r²SCAN run on Ga3HfPd4 (R-3m) finished: density of states within about 0.2 eV of the Fermi level = 0.478 states/eV per atom
vdW-DF run on Fe5Nb4Sc (P4/mmm) finished: density of states within about 0.2 eV of the Fermi level = 0.816 states/eV per atom, spin polarisation near the Fermi level = 62.01 %, largest spin moment on one atom = 1.182 μB
BEEF-vdW run on HfNi2Si4Zr (P4mm) finished: density of states within about 0.2 eV of the Fermi level = 0.600 states/eV per atom
LDA run on IrOSr6 (P-31m) finished: density of states within about 0.2 eV of the Fermi level = 0.664 states/eV per atom
optB88-vdW+SOC run on AlCo3Ti2 (P4/mmm), ε_biax = -1.5% in the (001) plane finished: density of states within about 0.2 eV of the Fermi level = 0.836 states/eV per atom, largest spin moment on one atom = 0.807 μB, largest orbital moment on one atom, in size = 0.025 μB
PBEsol run on SiTe2 (I-42d), at p = 6 GPa finished: density of states within about 0.2 eV of the Fermi level = 0.159 states/eV per atom
PBEsol+SOC run on SrMg5 (P6/mmm) finished: density of states within about 0.2 eV of the Fermi level = 0.566 states/eV per atom
PBEsol run on FeY4Zn3 (P4/mmm) finished: density of states within about 0.2 eV of the Fermi level = 1.126 states/eV per atom, spin polarisation near the Fermi level = -27.67 %, shear modulus (Hill average) = 30.12 GPa, Young's modulus (Hill average) = 78.39 GPa, elastic constant C11 = 95.73 GPa, elastic constant C12 = 48.91 GPa
vdW-DF3-opt1 run on Ag3Au3La2Sr (P-62m), same cell size and shape as SrLa2Cu3Ag3 finished: density of states within about 0.2 eV of the Fermi level = 0.598 states/eV per atom
PBEsol run on PdAu4Ag3 (I4/mmm) finished: density of states within about 0.2 eV of the Fermi level = 0.307 states/eV per atom
r²SCAN run on FeCo2PtNi4 (Pmmm) finished: density of states within about 0.2 eV of the Fermi level = 0.712 states/eV per atom, spin polarisation near the Fermi level = -56.81 %, shear modulus (Hill average) = 87.06 GPa, Young's modulus (Hill average) = 229.9 GPa, largest spin moment on one atom = 3.051 μB, Poisson's ratio (Hill average) = 0.321
revTPSS run on Ru3Ta (Pmm2) finished: density of states within about 0.2 eV of the Fermi level = 0.958 states/eV per atom, mean Fermi velocity = 3.726 10⁵ m/s
LDA run on Fe7Pd2 (P-3m1), on the lattice of Fe7Co2 finished: density of states within about 0.2 eV of the Fermi level = 1.425 states/eV per atom, spin polarisation near the Fermi level = -19.02 %, largest spin moment on one atom = 2.271 μB
HSE06 run on As2Co2La (I4/mmm) finished: density of states within about 0.2 eV of the Fermi level = 0.299 states/eV per atom, spin polarisation near the Fermi level = -23.14 %, largest spin moment on one atom = 1.319 μB
WC run on Co2CuSc4 (R-3m) finished: density of states within about 0.2 eV of the Fermi level = 0.705 states/eV per atom
r²SCAN run on NiPt4RuSi4 (Amm2), same cell size and shape as RuPt4NiGe4 finished: density of states within about 0.2 eV of the Fermi level = 0.498 states/eV per atom, shear modulus (Hill average) = 54.00 GPa, Young's modulus (Hill average) = 143.9 GPa, Poisson's ratio (Hill average) = 0.333, longitudinal speed of sound in a polycrystal = 4.362 km/s, transverse speed of sound in a polycrystal = 2.184 km/s
LDA run on As2LaNi (P4/nmm) finished: density of states within about 0.2 eV of the Fermi level = 0.735 states/eV per atom
MS0 run on S2Sc3Te2 (C2/m) finished: density of states within about 0.2 eV of the Fermi level = 0.301 states/eV per atom
PBEsol run on LaCoSi2 (Cmcm), on the lattice of LaRhSi2 finished: density of states within about 0.2 eV of the Fermi level = 0.634 states/eV per atom
rSCAN run on IrPd2 (I4/mmm), same cell size and shape as CoPd2 finished: density of states within about 0.2 eV of the Fermi level = 1.501 states/eV per atom, mean Fermi velocity = 3.701 10⁵ m/s
PBEsol run on AlHg7 (Fm-3m), same cell size and shape as Au7Al (remark: doubtful) finished: density of states within about 0.2 eV of the Fermi level = 0.258 states/eV per atom
LDA run on Zr6AgAu (Pm-3) finished: density of states within about 0.2 eV of the Fermi level = 1.205 states/eV per atom
HSE06 run on Au3Mg4Sn (R-3m) finished: density of states within about 0.2 eV of the Fermi level = 0.241 states/eV per atom
r²SCAN+rVV10 run on C3TiV3 (R3m), ε_biax = +3% in the (0001) plane finished: density of states within about 0.2 eV of the Fermi level = 0.661 states/eV per atom
PBEsol run on Ge2MnRuY (I-4m2) finished: density of states within about 0.2 eV of the Fermi level = 0.326 states/eV per atom, spin polarisation near the Fermi level = 23.67 %, largest spin moment on one atom = 2.708 μB
HSE06+D3(BJ) run on CTe2 (Cmce), at p = 6 GPa finished: density of states within about 0.2 eV of the Fermi level = 0.256 states/eV per atom
HSE06 run on CuNi3Sn3 (Cm) finished: density of states within about 0.2 eV of the Fermi level = 0.341 states/eV per atom
TM run on Fe3Sn (P63/mmc), ε_biax = +1% in the (10-10) plane finished: density of states within about 0.2 eV of the Fermi level = 0.594 states/eV per atom, spin polarisation near the Fermi level = -2.80 %, largest spin moment on one atom = 2.325 μB; vs experiment: unstrained Fe3Sn (D0_19, P63/mmc): ordered moment = 2.27 μB (for Fe, 77 K)
r²SCAN run on Cu2PbSe4Zn (I-42m) finished: density of states within about 0.2 eV of the Fermi level = 0.276 states/eV per atom
LDA (VWN) run on fcc Fe (Fm-3m), -1% strain applied along the [110] axis finished: density of states within about 0.2 eV of the Fermi level = 1.194 states/eV per atom, mean Fermi velocity = 3.220 10⁵ m/s, spin polarisation near the Fermi level = -20.01 %, largest spin moment on one atom = 2.438 μB; vs experiment: unstrained Fe (γ, Fm-3m): ordered moment = 0.7 μB (for Fe, neutron diffraction)
PBEsol run on HfSe6TiZr (Cm) finished: density of states within about 0.2 eV of the Fermi level = 0.132 states/eV per atom
rev-vdW-DF2 run on Si2C3 (Imm2), at 2 GPa finished: density of states within about 0.2 eV of the Fermi level = 0.168 states/eV per atom